Simulation summary

HSE06 gives the (11-20) surface of YAgOSe (R-3m) (3.9 Å film) a computed smallest direct gap of 2.380 eV. LDA gives the hafnium titanium telluride HfTi2Te6 (P-31m) a density of states within about 0.4 eV of the Fermi level of 0.529 states/eV per atom. PBEsol predicts that the (110) surface plane of Fe2PtAu intermetallic (P4/mmm) (film 3.8 angstroms in thickness) has a surface energy of 2.0 J/m². PBEsol gives W substituting for V (8-fold site) in V3Mn4Si (R-3m) (1 in 12) a substitution energy of 0.6 eV. PBEsol predicts that AgSnBi intermetallic (I4mm) has a bulk modulus of 63 GPa. TM predicts that PtPS(001) surface (P213) (film 5.8 angstroms in thickness) (remark: doubtful: it includes the strain energy of another functional's geometry) has a surface energy of 0.4 J/m². PET-OMat-S (machine-learned potential) gives Y3Co2Zn (P4/mmm) (remark: without LO-TO splitting) a top optical phonon of 182 cm⁻¹. PBEsol gives a Sr_Ca center in Ca2AgGa6Sn intermetallic (C222) (1 out of 6) a lattice constant a of 6.149 Å, a lattice constant b of 6.146 Å, a lattice constant c of 10.94 Å, a mean distance from the doped site to its 16 nearest neighbours of 3.413 Å and a change in volume per atom of 0.820 %. MACE-MPA-0 (machine-learned potential) predicts that a Ga_Ge center in Cr3GeC (Cmcm) (1 out of 6) has a substitution energy of 0.0 eV. HSE12 predicts that a thin film exposing the (010) face of MgSiPAs (approximately 8 Å in thickness, {110}-oriented in the parent tetragonal frame, antimony in place of the outermost arsenic) has an electron affinity of 4.0 eV. MACE-MPA-0 (machine-learned potential) predicts that ordered Y2Co2In0.5Ga0.5 (C2) has a volume of 19 Å³ per atom. r²SCAN predicts that Co2AgAl3 (P4/mmm) has a volume of 13 Å³ per atom. HISS predicts that the (11-20) surface plane of barium osmium fluoride BaOsF6 (R-3) (film 7.5 angstroms in thickness) (remark: doubtful: it includes the strain energy of another functional's geometry) has a surface energy of 0.2 J/m². PBEsol predicts that BaAsF(001) surface (Cmcm) (film 8.7 angstroms in thickness) (remark: doubtful) has a density of states within about 0.2 eV of the Fermi level of 0.283 states/eV per atom. SevenNet-0 (machine-learned potential) gives CoNi4 intermetallic (R-3m) (remark: without LO-TO splitting) a top optical phonon of 297 cm⁻¹. r2SCAN+rVV10 predicts that Li6TaNb4VCo6Al6 (P1) has a computed band gap of 0.2 eV. r²SCAN predicts that the (100) surface of BaPdO3 (C2/m) (14.6 Å film) has an ionization potential of 4.0 eV. HSE06 gives the (10-10) surface plane of YPdZn intermetallic (P-62m) (film 6.2 angstroms in thickness) a work function of 3.2 eV. LDA gives ordered In0.5Al0.5S(010) surface (Ima2) (film 18.0 angstroms in thickness) an ionization potential of 5.2 eV. PBEsol gives the (001) surface plane of PtAu8 intermetallic (I4/mmm) (film 4.1 angstroms in thickness) a density of states within about 0.2 eV of the Fermi level of 0.326 states/eV per atom. r²SCAN gives the (11-20) surface of IrF3 (R-3c) (4.9 Å film) a surface energy of 1.4 J/m². r²SCAN gives PdAu5InSb (Amm2) a computed band gap of 0.0 eV. HSE06 gives NiSe4S2F2 (Cm) a computed band gap of 2.0 eV. HSE06+D3 gives ordered In0.75Ga0.25Te0.25Se0.5S0.25 (P2/m) a mean distance from Ga to its 4 nearest neighbours of 2.498 Å and a mean distance from In to its 4 nearest neighbours of 2.689 Å. LDA gives SnC5Si2 (I-4) an energy of formation of 0.5 eV per atom. SOGGA gives the (101) surface plane of Y4Ag intermetallic (I4/mmm) (film 10.4 angstroms in thickness) a density of states within about 0.2 eV of the Fermi level of 1.562 states/eV per atom. r2SCAN+SOC predicts that Sn substituting for Sb in Ti4C2SbP (P-6m2) (1 in 4) has a density of states within about 0.4 eV of the Fermi level of 0.439 states/eV per atom. HSE12 gives the (100) surface plane of Nb6WRh intermetallic (I4/mmm) (film 6.8 angstroms in thickness) a work function of 4.5 eV. HLE17 predicts that the (10-10) surface plane of YScIr intermetallic (P-62m) (film 18.3 angstroms in thickness) has a density of states within about 0.2 eV of the Fermi level of 1.173 states/eV per atom. r²SCAN predicts that Hf6Sb2As(10-10) surface (P-62m) (film 12.9 angstroms in thickness) (remark: doubtful: the cells may differ in a second way, such as a distortion that only some of them made, so their differences needn't come from the stated change) has a density of states within about 0.2 eV of the Fermi level of 0.595 states/eV per atom. PBEsol gives ordered Mg0.5Cd0.5O(001) surface (Pmmn) (film 12.8 angstroms in thickness) an electron affinity of 4.6 eV. rev-vdW-DF2 gives the hafnium molybdenum zirconium selenide HfMoZr2Se8 (C2/m) an energy of formation of -1.1 eV per atom.